Simulation summary

| Crystal | Space group | Theory | Remark | Mixing enthalpy with respect to I41md Ga2S2Te and I41md Ga2S2Se [meV atom⁻¹] |
|---|---|---|---|---|
| orthorhombic ordered Ga2S2Te0.5Se0.5 | Imm2 | vdW-DF3-opt2 | doubtful: it includes the strain energy of another functional's geometry | 1.664 |